Relaxed structures from a DFT study of the reaction O-H* + MgCp2 → O-Mg(C5H5)* + CpH (first ligand exchange) on hydroxylated monoclinic HfO2(-111), with 2.3 terminal OH and 2.3 bridging OH per nm²

They can include metastable forms, forms that only their symmetry keeps from distorting, and reference structures, such as a clean host or a free molecule. Many lattices were held, and may come from another functional. Learned potentials proposed many of the starting structures, and made any amorphous part.

A slab (12 H, 36 Hf and 78 O atoms), relaxed in r2SCAN+rVV10 with the first 45 atoms held:
126
Lattice="11.8704 0 0 -4.9449 11.0328 0 0 0 27.5" pbc="T T F"
H 5.751 0.775 6.004
H 0.148 4.439 6
H 6.411 8.122 6.001
O 6.536 0.742 6.556
O 0.933 4.409 6.553
O 7.196 8.091 6.554
H 7.313 2.317 6.789
H 1.708 5.995 6.787
H -3.897 9.674 6.787
O 7.827 3.063 7.194
O 2.221 6.74 7.193
O -3.384 10.418 7.194
O 10.59 0.437 7.717
O 4.985 4.115 7.717
O -0.62 7.793 7.717
O 4.18 0.523 7.891
O -1.425 4.201 7.891
O 4.84 7.878 7.891
O 1.743 1.992 8.309
Hf 9.5 2.307 8.263
O 8.008 5.67 8.308
Hf 3.895 5.984 8.263
O 2.403 9.348 8.307
Hf -1.71 9.662 8.263
Hf 6.26 0.164 8.485
O 8.253 0.694 8.528
Hf 3.756 2.563 8.468
Hf 0.655 3.841 8.484
O 2.648 4.372 8.528
Hf -1.849 6.241 8.467
Hf 6.92 7.519 8.484
O -2.957 8.05 8.527
Hf 4.416 9.918 8.467
Hf 0.508 0.409 8.787
Hf 6.774 4.087 8.787
Hf 1.168 7.764 8.787
O 5.817 2.116 9.188
O 0.213 5.793 9.187
O 6.478 9.47 9.187
O -0.556 2.245 9.378
O 5.71 5.923 9.378
O 0.104 9.6 9.378
O 8.502 3.201 9.728
O 2.897 6.879 9.728
O -2.708 10.556 9.728
O 3.697 2.763 10.433
O -1.901 6.446 10.434
O 4.364 10.132 10.436
O 6.609 0.145 10.787
O 1.005 3.83 10.779
O 7.278 7.527 10.784
O 0.206 0.292 10.94
O 6.467 3.974 10.94
O 0.865 7.653 10.939
Hf 5.495 1.982 11.292
Hf -0.11 5.654 11.292
Hf 6.142 9.336 11.287
Hf -0.276 2.281 11.54
Hf 6.005 5.961 11.541
Hf 0.387 9.625 11.546
O 4.226 0.409 11.616
O -1.383 4.092 11.609
O 4.88 7.771 11.576
O 9.624 1.679 11.691
O 4.026 5.362 11.69
O -1.602 9.037 11.68
Hf -2.692 10.86 11.736
Hf 8.505 3.512 11.773
Hf 2.913 7.176 11.764
Hf 8.357 0.116 11.986
Hf 2.755 3.8 11.978
Hf -2.853 7.445 11.987
O 1.764 1.8 12.339
O 8.027 5.488 12.341
O 2.423 9.155 12.354
O 7.233 1.946 12.502
O 1.633 5.627 12.502
O -3.983 9.315 12.544
O 4.536 2.999 12.835
O -1.058 6.68 12.844
O 5.203 10.325 12.86
O 5.999 6.304 13.55
O -0.282 2.547 13.568
O 0.355 9.841 13.585
O 8.8 3.512 13.925
O 3.188 7.214 13.931
O -2.401 10.895 13.897
O 2.414 3.654 14.072
O -3.17 7.359 14.092
O 3.077 11.009 14.08
Hf 1.465 1.716 14.49
Hf 2.142 9.022 14.514
Hf 7.663 5.42 14.612
O 5.581 1.374 14.714
O -0.013 5.07 14.721
Hf -3.61 9.329 14.684
Hf 7.585 1.931 14.781
Hf 4.481 3.207 14.801
Hf 1.99 5.618 14.786
Hf -1.116 6.87 14.811
Hf 5.136 10.578 14.82
O 6.312 8.81 14.918
O 0.24 0.134 14.976
Hf -1.278 3.48 15.025
O 6.484 3.74 14.959
O 0.887 7.451 15.028
Hf -0.588 10.828 15.027
Hf 5.083 7.117 15.113
O 9.654 1.565 15.419
O 4.036 5.224 15.375
O -1.638 8.928 15.469
O 3.253 1.652 15.579
O -2.33 5.339 15.576
O 3.923 9.035 15.584
O 6.638 6.325 16.032
O 0.415 2.72 16.093
O 1.061 10.071 16.101
H 0.928 3.49 16.473
H 1.581 10.83 16.489
O 7.276 1.335 16.713
O 1.691 5.01 16.716
O -3.673 9.569 16.975
H 2.489 4.954 17.25
H 8.068 1.299 17.257
H -2.768 9.404 17.279
H -3.967 10.43 17.298

A slab (5 C, 16 H, 36 Hf, 1 Mg and 78 O atoms), relaxed in r2SCAN+rVV10 with the first 45 atoms held:
136
Lattice="11.8704 0 0 -4.9449 11.0328 0 0 0 27.5" pbc="T T F"
H 5.751 0.775 6.004
H 0.148 4.439 6
H 6.411 8.122 6.001
O 6.536 0.742 6.556
O 0.933 4.409 6.553
O 7.196 8.091 6.554
H 7.313 2.317 6.789
H 1.708 5.995 6.787
H -3.897 9.674 6.787
O 7.827 3.063 7.194
O 2.221 6.74 7.193
O -3.384 10.418 7.194
O 10.59 0.437 7.717
O 4.985 4.115 7.717
O -0.62 7.793 7.717
O 4.18 0.523 7.891
O -1.425 4.201 7.891
O 4.84 7.878 7.891
O 1.743 1.992 8.309
Hf 9.5 2.307 8.263
O 8.008 5.67 8.308
Hf 3.895 5.984 8.263
O 2.403 9.348 8.307
Hf -1.71 9.662 8.263
Hf 6.26 0.164 8.485
O 8.253 0.694 8.528
Hf 3.756 2.563 8.468
Hf 0.655 3.841 8.484
O 2.648 4.372 8.528
Hf -1.849 6.241 8.467
Hf 6.92 7.519 8.484
O -2.957 8.05 8.527
Hf 4.416 9.918 8.467
Hf 0.508 0.409 8.787
Hf 6.774 4.087 8.787
Hf 1.168 7.764 8.787
O 5.817 2.115 9.188
O 0.213 5.793 9.187
O 6.478 9.47 9.187
O -0.555 2.245 9.378
O 5.71 5.923 9.378
O 0.105 9.6 9.378
O 8.502 3.201 9.728
O 2.897 6.879 9.728
O -2.708 10.556 9.728
O 3.7 2.767 10.435
O -1.901 6.452 10.436
O 4.358 10.118 10.434
O 6.61 0.151 10.782
O 1.009 3.837 10.781
O 7.272 7.504 10.786
O 0.204 0.296 10.937
O 6.472 3.976 10.94
O 0.866 7.652 10.939
Hf 5.492 1.979 11.293
Hf -0.116 5.658 11.292
Hf 6.152 9.334 11.294
Hf -0.267 2.28 11.53
Hf 5.997 5.954 11.543
Hf 0.389 9.634 11.545
O 4.224 0.414 11.617
O -1.383 4.093 11.596
O 4.884 7.767 11.619
O 9.625 1.683 11.678
O 4.014 5.362 11.677
Hf 2.906 7.175 11.75
O -1.585 9.038 11.685
Hf 8.514 3.495 11.758
Hf -2.7 10.855 11.758
Hf 8.358 0.118 11.983
Hf 2.753 3.791 11.985
Hf -2.85 7.471 11.989
O 1.761 1.803 12.345
O 8.039 5.475 12.352
O 2.422 9.152 12.351
O 7.235 1.948 12.505
O 1.627 5.63 12.521
O -3.972 9.304 12.503
O 4.547 3.009 12.84
O 5.2 10.359 12.837
O -1.055 6.673 12.853
O -0.279 2.568 13.55
O 5.99 6.201 13.572
O 0.375 9.892 13.579
O 8.801 3.527 13.924
O 3.191 7.207 13.914
O -2.412 10.89 13.927
O 2.431 3.673 14.084
O -3.179 7.332 14.086
O 3.074 11.009 14.078
Hf 1.426 1.701 14.524
Hf 7.745 5.356 14.51
Hf 2.123 9.049 14.509
O 5.578 1.399 14.738
O 6.252 8.743 14.723
Hf 7.589 1.933 14.792
Hf 4.492 3.215 14.804
O 0.011 5.091 14.801
Hf 1.99 5.62 14.772
Hf -1.114 6.891 14.818
Hf -3.622 9.285 14.792
Hf 5.144 10.562 14.803
O 0.227 0.075 14.97
O 6.503 3.774 15.002
Hf 5.012 7.15 15.024
O 0.908 7.455 15.012
Hf -0.611 10.831 15.035
Hf -1.225 3.447 15.056
O 9.643 1.555 15.388
O 4.054 5.261 15.399
O -1.552 8.927 15.404
O 3.239 1.694 15.589
O -2.336 5.34 15.577
O 3.92 9.013 15.568
O 0.386 2.667 16.04
O 6.682 6.397 16.092
O 1.073 10.08 16.092
H 7.195 7.151 16.492
H 1.587 10.838 16.489
O 7.29 1.342 16.722
O 7.951 8.714 16.726
O 1.829 5.094 16.818
H 8.078 1.295 17.272
H 2.641 5.36 17.268
H -3.132 8.666 17.276
Mg 1.408 3.297 17.54
H 1.832 0.423 18.41
H 3.996 2.03 18.576
C 1.865 1.415 18.845
C 2.997 2.268 18.918
C 0.768 2.093 19.429
H -0.235 1.699 19.534
C 2.598 3.47 19.555
H 3.24 4.311 19.784
C 1.218 3.366 19.866
H 0.624 4.112 20.377

A slab (5 C, 16 H, 36 Hf, 1 Mg and 78 O atoms), relaxed in r2SCAN+rVV10 with the first 45 atoms held:
136
Lattice="11.8704 0 0 -4.9449 11.0328 0 0 0 27.5" pbc="T T F"
H 5.751 0.775 6.004
H 0.148 4.439 6
H 6.411 8.122 6.001
O 6.536 0.742 6.556
O 0.933 4.409 6.553
O 7.196 8.091 6.554
H 7.313 2.317 6.789
H 1.708 5.995 6.787
H -3.897 9.674 6.787
O 7.827 3.063 7.194
O 2.221 6.74 7.193
O -3.384 10.418 7.194
O 10.59 0.437 7.717
O 4.985 4.115 7.717
O -0.62 7.793 7.717
O 4.18 0.523 7.891
O -1.425 4.201 7.891
O 4.84 7.878 7.891
O 1.743 1.992 8.309
Hf 9.5 2.307 8.263
O 8.008 5.67 8.308
Hf 3.895 5.984 8.263
O 2.403 9.348 8.307
Hf -1.71 9.662 8.263
Hf 6.26 0.164 8.485
O 8.253 0.694 8.528
Hf 3.756 2.563 8.468
Hf 0.655 3.841 8.484
O 2.648 4.372 8.528
Hf -1.849 6.241 8.467
Hf 6.92 7.519 8.484
O -2.957 8.05 8.527
Hf 4.416 9.918 8.467
Hf 0.508 0.409 8.787
Hf 6.774 4.087 8.787
Hf 1.168 7.764 8.787
O 5.817 2.115 9.188
O 0.213 5.793 9.187
O 6.478 9.47 9.187
O -0.555 2.245 9.378
O 5.71 5.923 9.378
O 0.105 9.6 9.378
O 8.502 3.201 9.728
O 2.897 6.879 9.728
O -2.708 10.556 9.728
O 3.703 2.776 10.43
O -1.908 6.45 10.435
O 4.374 10.14 10.439
O 6.617 0.15 10.788
O 1.005 3.828 10.774
O 7.279 7.521 10.784
O 0.207 0.292 10.945
O 6.472 3.983 10.94
O 0.863 7.654 10.937
Hf 5.496 1.982 11.29
Hf -0.114 5.655 11.286
Hf 6.152 9.333 11.291
Hf -0.269 2.281 11.542
Hf 0.387 9.635 11.533
O 4.218 0.415 11.588
O -1.383 4.091 11.603
Hf 6.001 5.967 11.55
O 4.877 7.77 11.565
O 9.633 1.677 11.704
O 4.029 5.362 11.697
O -1.599 9.041 11.685
Hf -2.7 10.853 11.749
Hf 8.507 3.512 11.767
Hf 2.911 7.171 11.753
Hf 8.364 0.117 11.989
Hf 2.754 3.798 11.973
Hf -2.857 7.464 11.994
O 1.769 1.802 12.34
O 2.432 9.151 12.34
O 8.021 5.491 12.362
O 7.238 1.959 12.493
O 1.628 5.622 12.491
O -3.992 9.302 12.554
O 4.54 2.997 12.831
O -1.063 6.68 12.836
O 5.215 10.286 12.887
O -0.269 2.56 13.567
O 6 6.348 13.57
O 0.389 9.917 13.553
O 8.813 3.525 13.924
O 3.188 7.185 13.914
O -2.382 10.904 13.906
O 8.032 0.008 14.068
O 2.428 3.663 14.07
O -3.165 7.373 14.107
Hf 1.477 1.711 14.494
Hf 2.125 9.039 14.475
Hf 7.693 5.423 14.577
O 5.606 1.405 14.72
O -0.008 5.074 14.717
Hf 7.601 1.945 14.778
Hf 4.496 3.212 14.794
Hf 1.981 5.609 14.78
Hf -1.102 6.883 14.796
Hf -3.557 9.327 14.78
Hf 5.16 10.594 14.838
O 0.258 0.119 14.917
O 6.495 3.773 14.95
Hf -1.264 3.483 15.028
O 0.901 7.453 14.994
Hf -0.573 10.853 15.023
Hf 4.988 7.108 15.114
O 6.327 8.806 15.22
O 9.674 1.569 15.416
O 4.051 5.232 15.389
O -1.51 8.941 15.365
O 3.905 9.039 15.462
O 3.274 1.669 15.567
O -2.326 5.349 15.575
O 6.706 6.364 16.047
O 0.424 2.723 16.086
O 1.091 10.082 16.08
H 0.937 3.477 16.488
H 1.611 10.834 16.476
O 7.302 1.363 16.713
O 1.696 5.034 16.716
O -3.562 9.052 16.88
H -2.656 8.978 17.192
H 8.088 1.344 17.267
H 2.479 4.986 17.273
Mg 6.814 7.904 17.259
H 3.593 7.246 17.433
C 4.509 7.516 17.954
H 4.398 9.75 17.952
C 4.877 8.851 18.315
H 5.297 5.55 18.655
C 5.315 6.63 18.716
C 5.924 8.778 19.246
C 6.208 7.397 19.483
H 6.433 9.619 19.697
H 6.961 7.011 20.158

A slab (5 C, 16 H, 36 Hf, 1 Mg and 78 O atoms), relaxed in r2SCAN+rVV10 with the first 45 atoms held:
136
Lattice="11.8704 0 0 -4.9449 11.0328 0 0 0 27.5" pbc="T T F"
H 5.751 0.775 6.004
H 0.148 4.439 6
H 6.411 8.122 6.001
O 6.536 0.742 6.556
O 0.933 4.409 6.553
O 7.196 8.091 6.554
H 7.313 2.317 6.789
H 1.708 5.995 6.787
H -3.897 9.674 6.787
O 7.827 3.063 7.194
O 2.221 6.74 7.193
O -3.384 10.418 7.194
O 10.59 0.437 7.717
O 4.985 4.115 7.717
O -0.62 7.793 7.717
O 4.18 0.523 7.891
O -1.425 4.201 7.891
O 4.84 7.878 7.891
O 1.743 1.992 8.309
Hf 9.5 2.307 8.263
O 8.008 5.67 8.308
Hf 3.895 5.984 8.263
O 2.403 9.348 8.307
Hf -1.71 9.662 8.263
Hf 6.26 0.164 8.485
O 8.253 0.694 8.528
Hf 3.756 2.563 8.468
Hf 0.655 3.841 8.484
O 2.648 4.372 8.528
Hf -1.849 6.241 8.467
Hf 6.92 7.519 8.484
O -2.957 8.05 8.527
Hf 4.416 9.918 8.467
Hf 0.508 0.409 8.787
Hf 6.774 4.087 8.787
Hf 1.168 7.764 8.787
O 5.817 2.115 9.188
O 0.213 5.793 9.187
O 6.478 9.47 9.187
O -0.555 2.245 9.378
O 5.71 5.923 9.378
O 0.105 9.6 9.378
O 8.502 3.201 9.728
O 2.897 6.879 9.728
O -2.708 10.556 9.728
O 3.714 2.785 10.439
O -1.902 6.452 10.43
O 4.357 10.127 10.435
O 6.619 0.166 10.784
O 1.012 3.827 10.788
O 7.271 7.505 10.775
O 0.203 0.299 10.937
O 6.472 3.969 10.945
O 0.867 7.66 10.939
Hf 5.492 1.977 11.292
Hf -0.11 5.659 11.289
Hf 6.151 9.333 11.287
Hf -0.273 2.28 11.533
Hf 5.996 5.958 11.542
O 4.217 0.414 11.565
O -1.387 4.092 11.592
O 4.883 7.768 11.604
Hf 0.395 9.644 11.55
O 9.611 1.685 11.685
Hf 8.509 3.497 11.75
O 4.027 5.354 11.702
O -1.577 9.039 11.697
Hf 2.903 7.189 11.765
Hf -2.694 10.849 11.754
Hf 8.353 0.109 11.994
Hf 2.759 3.793 11.989
Hf -2.851 7.475 11.974
O 1.772 1.796 12.341
O 8.035 5.478 12.34
O 2.417 9.168 12.359
O 1.633 5.636 12.492
O -3.977 9.3 12.492
O 7.217 1.946 12.556
O -1.066 6.673 12.83
O 5.203 10.358 12.836
O 4.554 2.929 12.888
O -0.273 2.558 13.554
O 5.995 6.234 13.568
O 0.395 10.024 13.568
O 8.826 3.545 13.908
O 3.208 7.2 13.922
O -2.416 10.865 13.917
O 8.046 0.016 14.106
O 2.426 3.685 14.068
O -3.178 7.338 14.07
Hf 1.466 1.684 14.477
Hf 7.741 5.386 14.495
Hf 2.089 9.096 14.571
O -0.001 5.08 14.719
O 6.258 8.75 14.716
Hf 7.65 1.969 14.784
Hf 4.499 3.237 14.839
Hf 1.994 5.621 14.777
Hf -1.11 6.888 14.792
Hf -3.623 9.285 14.78
Hf 5.164 10.559 14.797
O 6.523 3.794 14.923
O 0.89 7.448 14.948
O 0.241 0.097 14.996
Hf -1.234 3.495 15.024
Hf 5.001 7.159 15.028
Hf -0.618 10.783 15.116
O 5.664 1.447 15.221
O 9.697 1.584 15.371
O 4.068 5.246 15.417
O -1.554 8.906 15.386
O 3.243 1.687 15.472
O -2.332 5.345 15.567
O 3.94 9.025 15.574
O 1.105 10.034 16.039
O 0.429 2.726 16.082
O 6.69 6.4 16.086
H 0.95 3.479 16.476
H 7.202 7.153 16.488
O 1.694 5.04 16.713
O 7.961 8.713 16.717
O 7.639 1.683 16.886
H 8.545 1.617 17.2
Mg 6.158 0.516 17.266
H 2.481 5.02 17.264
H -3.13 8.671 17.279
H -2.048 10.929 17.393
C 3.824 0.096 17.926
H 3.785 2.33 18.068
C 4.235 1.393 18.371
H -0.396 9.097 18.492
C -0.348 10.169 18.629
C 5.274 1.224 19.299
C 0.569 10.854 19.442
H 5.803 2.016 19.812
H 1.308 10.399 20.09

A slab (5 C, 16 H, 36 Hf, 1 Mg and 78 O atoms), relaxed in r2SCAN+rVV10 with the first 45 atoms held:
136
Lattice="11.8704 0 0 -4.9449 11.0328 0 0 0 27.5" pbc="T T F"
H 5.751 0.775 6.004
H 0.148 4.439 6
H 6.411 8.122 6.001
O 6.536 0.742 6.556
O 0.933 4.409 6.553
O 7.196 8.091 6.554
H 7.313 2.317 6.789
H 1.708 5.995 6.787
H -3.897 9.674 6.787
O 7.827 3.063 7.194
O 2.221 6.74 7.193
O -3.384 10.418 7.194
O 10.59 0.437 7.717
O 4.985 4.115 7.717
O -0.62 7.793 7.717
O 4.18 0.523 7.891
O -1.425 4.201 7.891
O 4.84 7.878 7.891
O 1.743 1.992 8.309
Hf 9.5 2.307 8.263
O 8.008 5.67 8.308
Hf 3.895 5.984 8.263
O 2.403 9.348 8.307
Hf -1.71 9.662 8.263
Hf 6.26 0.164 8.485
O 8.253 0.694 8.528
Hf 3.756 2.563 8.468
Hf 0.655 3.841 8.484
O 2.648 4.372 8.528
Hf -1.849 6.241 8.467
Hf 6.92 7.519 8.484
O -2.957 8.05 8.527
Hf 4.416 9.918 8.467
Hf 0.508 0.409 8.787
Hf 6.774 4.087 8.787
Hf 1.168 7.764 8.787
O 5.817 2.116 9.188
O 0.213 5.793 9.187
O 6.478 9.47 9.187
O -0.556 2.245 9.378
O 5.71 5.923 9.378
O 0.104 9.6 9.378
O 8.502 3.201 9.728
O 2.897 6.879 9.728
O -2.708 10.556 9.728
O 3.714 2.785 10.44
O -1.902 6.452 10.429
O 4.357 10.127 10.435
O 6.619 0.166 10.784
O 1.011 3.826 10.788
O 7.271 7.505 10.774
O 0.203 0.299 10.937
O 6.472 3.969 10.945
O 0.867 7.66 10.94
Hf 5.492 1.977 11.292
Hf -0.11 5.659 11.289
Hf 6.151 9.332 11.286
Hf -0.274 2.279 11.533
Hf 5.996 5.958 11.542
O 4.217 0.414 11.565
O -1.387 4.092 11.59
O 4.883 7.768 11.604
Hf 0.395 9.644 11.55
O 9.61 1.685 11.685
Hf 8.509 3.497 11.749
O 4.027 5.354 11.703
O -1.577 9.039 11.697
Hf 2.902 7.189 11.766
Hf -2.694 10.849 11.753
Hf 8.353 0.109 11.994
Hf 2.758 3.794 11.989
Hf -2.851 7.475 11.973
O 1.772 1.795 12.341
O 8.035 5.478 12.34
O 2.418 9.168 12.359
O 1.633 5.636 12.492
O -3.977 9.3 12.491
O 7.217 1.947 12.555
O -1.066 6.674 12.83
O 5.202 10.358 12.835
O 4.555 2.93 12.888
O -0.273 2.559 13.554
O 5.995 6.235 13.568
O 0.394 10.024 13.569
O 8.827 3.546 13.907
O 3.208 7.2 13.922
O -2.417 10.864 13.917
O 8.046 0.017 14.106
O 2.426 3.685 14.069
O -3.178 7.338 14.069
Hf 1.465 1.684 14.476
Hf 7.741 5.387 14.494
Hf 2.089 9.097 14.571
O 0 5.08 14.719
O 6.258 8.75 14.715
Hf 7.652 1.97 14.781
Hf 4.499 3.239 14.839
Hf 1.995 5.622 14.778
Hf -1.11 6.888 14.792
Hf -3.624 9.285 14.779
Hf 5.163 10.559 14.796
O 6.523 3.794 14.92
O 0.89 7.449 14.947
O 0.241 0.097 14.996
Hf -1.234 3.496 15.023
Hf 5.002 7.16 15.027
Hf -0.619 10.783 15.117
O 5.666 1.448 15.226
O 9.699 1.584 15.368
O 4.068 5.245 15.418
O -1.554 8.906 15.385
O 3.244 1.686 15.467
O -2.332 5.345 15.567
O 3.94 9.025 15.573
O 1.106 10.035 16.039
O 0.43 2.727 16.082
O 6.689 6.4 16.086
H 0.949 3.479 16.477
H 7.202 7.153 16.487
O 1.693 5.048 16.716
O 7.961 8.711 16.716
O 7.645 1.694 16.884
H 8.552 1.622 17.195
Mg 6.159 0.532 17.251
H 2.48 5.03 17.269
H -3.129 8.666 17.277
H -2.045 10.909 17.392
C 3.825 0.102 17.918
H 3.749 2.336 18.022
C 4.215 1.413 18.34
H -0.361 9.125 18.522
C -0.33 10.2 18.638
C 5.259 1.278 19.268
C 0.577 10.914 19.437
H 5.778 2.088 19.763
H 1.325 10.484 20.09

A slab (5 C, 16 H, 36 Hf, 1 Mg and 78 O atoms), relaxed in r2SCAN+rVV10 with the first 45 atoms held:
136
Lattice="11.8704 0 0 -4.9449 11.0328 0 0 0 27.5" pbc="T T F"
H 5.751 0.775 6.004
H 0.148 4.439 6
H 6.411 8.122 6.001
O 6.536 0.742 6.556
O 0.933 4.409 6.553
O 7.196 8.091 6.554
H 7.313 2.317 6.789
H 1.708 5.995 6.787
H -3.897 9.674 6.787
O 7.827 3.063 7.194
O 2.221 6.74 7.193
O -3.384 10.418 7.194
O 10.59 0.437 7.717
O 4.985 4.115 7.717
O -0.62 7.793 7.717
O 4.18 0.523 7.891
O -1.425 4.201 7.891
O 4.84 7.878 7.891
O 1.743 1.992 8.309
Hf 9.5 2.307 8.263
O 8.008 5.67 8.308
Hf 3.895 5.984 8.263
O 2.403 9.348 8.307
Hf -1.71 9.662 8.263
Hf 6.26 0.164 8.485
O 8.253 0.694 8.528
Hf 3.756 2.563 8.468
Hf 0.655 3.841 8.484
O 2.648 4.372 8.528
Hf -1.849 6.241 8.467
Hf 6.92 7.519 8.484
O -2.957 8.05 8.527
Hf 4.416 9.918 8.467
Hf 0.508 0.409 8.787
Hf 6.774 4.087 8.787
Hf 1.168 7.764 8.787
O 5.817 2.116 9.188
O 0.213 5.793 9.187
O 6.478 9.47 9.187
O -0.555 2.245 9.378
O 5.71 5.923 9.378
O 0.105 9.6 9.378
O 8.502 3.201 9.729
O 2.897 6.879 9.728
O -2.708 10.556 9.728
O 3.697 2.772 10.436
O -1.891 6.463 10.438
O 4.363 10.129 10.429
O 6.611 0.15 10.774
O 1.014 3.843 10.784
O 7.277 7.504 10.788
O 0.207 0.305 10.939
O 6.468 3.977 10.937
O 0.867 7.646 10.944
Hf 5.49 1.978 11.287
Hf -0.113 5.655 11.291
Hf 6.156 9.336 11.289
Hf 5.992 5.957 11.533
Hf 0.391 9.635 11.542
O 4.223 0.413 11.604
Hf -0.265 2.289 11.55
O -1.389 4.092 11.565
O 4.878 7.769 11.59
O 9.634 1.684 11.697
O 4.005 5.363 11.683
Hf 2.904 7.174 11.749
O -1.578 9.031 11.702
Hf 8.516 3.493 11.754
Hf -2.703 10.866 11.766
Hf 8.359 0.12 11.973
Hf 2.748 3.787 11.994
Hf -2.846 7.472 11.989
O 8.037 5.473 12.341
O 2.429 9.156 12.34
O 1.757 1.813 12.36
O 7.233 1.945 12.491
O -3.972 9.314 12.491
O 1.612 5.624 12.555
O 4.542 3.003 12.836
O 5.199 10.352 12.83
O -1.05 6.609 12.887
O -0.265 2.669 13.569
O 5.991 6.236 13.554
O 0.39 9.912 13.568
O 8.794 3.508 13.916
O 3.221 7.223 13.907
O -2.397 10.878 13.923
O 2.44 3.694 14.106
O -3.18 7.363 14.067
O 3.087 11.015 14.069
Hf 7.73 5.362 14.476
Hf 2.136 9.064 14.495
Hf 1.428 1.742 14.572
O 5.597 1.395 14.714
O 6.265 8.757 14.717
Hf 7.587 1.93 14.779
Hf 4.503 3.205 14.797
Hf 2.045 5.647 14.784
Hf -1.107 6.916 14.838
Hf -3.611 9.299 14.778
Hf 5.155 10.566 14.792
O 0.229 0.094 14.946
O 0.917 7.471 14.922
O 6.506 3.775 14.995
Hf 5.03 7.174 15.023
Hf -0.604 10.837 15.027
Hf -1.279 3.429 15.115
O 0.059 5.125 15.219
O 9.656 1.55 15.384
O 4.092 5.262 15.37
O -1.538 8.923 15.416
O -2.362 5.364 15.466
O 3.28 1.67 15.574
O 3.933 9.022 15.567
O 0.444 2.681 16.042
O 6.695 6.405 16.081
O 1.084 10.078 16.086
H 7.214 7.156 16.477
H 1.597 10.831 16.489
O 7.301 1.356 16.716
O 7.958 8.723 16.715
O 2.033 5.364 16.886
H 2.938 5.296 17.203
H 8.081 1.311 17.277
Mg 0.546 4.203 17.264
H -3.127 8.706 17.27
H 9.166 3.554 17.391
C 10.086 3.785 17.922
H -1.862 6.019 18.014
C -1.399 5.098 18.341
H 10.842 1.779 18.541
C -0.998 2.855 18.651
C -0.361 4.969 19.276
C -0.098 3.574 19.454
H 0.155 5.782 19.771
H 0.644 3.148 20.118

A slab (5 C, 16 H, 36 Hf, 1 Mg and 78 O atoms), relaxed in r2SCAN+rVV10 with the first 45 atoms held:
136
Lattice="11.8704 0 0 -4.9449 11.0328 0 0 0 27.5" pbc="T T F"
H 5.751 0.775 6.004
H 0.148 4.439 6
H 6.411 8.122 6.001
O 6.536 0.742 6.556
O 0.933 4.409 6.553
O 7.196 8.091 6.554
H 7.313 2.317 6.789
H 1.708 5.995 6.787
H -3.897 9.674 6.787
O 7.827 3.063 7.194
O 2.221 6.74 7.193
O -3.384 10.418 7.194
O 10.59 0.437 7.717
O 4.985 4.115 7.717
O -0.62 7.793 7.717
O 4.18 0.523 7.891
O -1.425 4.201 7.891
O 4.84 7.878 7.891
O 1.743 1.992 8.309
Hf 9.5 2.307 8.263
O 8.008 5.67 8.308
Hf 3.895 5.984 8.263
O 2.403 9.348 8.307
Hf -1.71 9.662 8.263
Hf 6.26 0.164 8.485
O 8.253 0.694 8.528
Hf 3.756 2.563 8.468
Hf 0.655 3.841 8.484
O 2.648 4.372 8.528
Hf -1.849 6.241 8.467
Hf 6.92 7.519 8.484
O -2.957 8.05 8.527
Hf 4.416 9.918 8.467
Hf 0.508 0.409 8.787
Hf 6.774 4.087 8.787
Hf 1.168 7.764 8.787
O 5.817 2.116 9.188
O 0.213 5.793 9.187
O 6.478 9.47 9.187
O -0.555 2.245 9.378
O 5.71 5.923 9.378
O 0.105 9.6 9.378
O 8.502 3.201 9.729
O 2.897 6.879 9.728
O -2.708 10.556 9.728
O 3.699 2.767 10.435
O -1.902 6.452 10.436
O 4.358 10.119 10.434
O 6.61 0.151 10.782
O 1.009 3.837 10.781
O 7.272 7.504 10.786
O 0.204 0.296 10.937
O 6.472 3.976 10.939
O 0.866 7.652 10.939
Hf 5.492 1.979 11.293
Hf -0.116 5.658 11.292
Hf 6.152 9.334 11.294
Hf -0.267 2.28 11.531
Hf 5.997 5.954 11.544
Hf 0.389 9.634 11.544
O 4.224 0.414 11.617
O -1.383 4.092 11.598
O 4.884 7.767 11.618
O 9.625 1.683 11.678
O 4.014 5.362 11.677
Hf 2.906 7.175 11.749
O -1.586 9.039 11.685
Hf 8.514 3.495 11.758
Hf -2.701 10.857 11.759
Hf 8.358 0.118 11.983
Hf 2.752 3.79 11.986
Hf -2.85 7.471 11.989
O 1.761 1.803 12.347
O 8.038 5.475 12.352
O 2.423 9.153 12.351
O 7.235 1.948 12.505
O 1.627 5.629 12.52
O -3.972 9.305 12.504
O 4.547 3.01 12.84
O 5.201 10.36 12.838
O -1.056 6.673 12.852
O -0.28 2.567 13.553
O 5.989 6.201 13.573
O 0.375 9.891 13.577
O 8.799 3.527 13.924
O 3.191 7.207 13.913
O -2.413 10.892 13.928
O 2.43 3.672 14.085
O -3.18 7.332 14.085
O 3.074 11.009 14.078
Hf 1.426 1.704 14.532
Hf 7.743 5.355 14.51
Hf 2.123 9.049 14.508
O 5.577 1.398 14.731
O 6.251 8.743 14.724
Hf 7.587 1.932 14.792
Hf 4.491 3.215 14.804
O 0.009 5.091 14.8
Hf 1.989 5.621 14.769
Hf -1.115 6.891 14.817
Hf -3.622 9.286 14.792
Hf 5.144 10.563 14.803
O 0.228 0.076 14.976
O 6.502 3.773 15.004
Hf 5.012 7.15 15.024
O 0.906 7.456 15.007
Hf -0.611 10.831 15.033
Hf -1.227 3.448 15.055
O 9.641 1.556 15.389
O 4.052 5.261 15.4
O -1.552 8.926 15.402
O 3.242 1.693 15.594
O -2.337 5.34 15.576
O 3.92 9.013 15.568
O 0.385 2.672 16.044
O 6.682 6.397 16.091
O 1.072 10.079 16.09
H 7.196 7.15 16.492
H 1.585 10.838 16.488
O 7.281 1.342 16.72
O 7.954 8.708 16.724
O 1.826 5.11 16.817
H 8.063 1.298 17.278
H 2.644 5.367 17.261
H -3.128 8.658 17.272
Mg 1.359 3.337 17.562
H 1.928 0.511 18.499
H 3.954 2.271 18.783
C 1.858 1.507 18.919
C 2.919 2.44 19.053
C 0.68 2.106 19.425
H -0.297 1.644 19.468
C 2.395 3.613 19.653
C 1.008 3.413 19.873
H 2.956 4.502 19.912
H 0.331 4.117 20.338
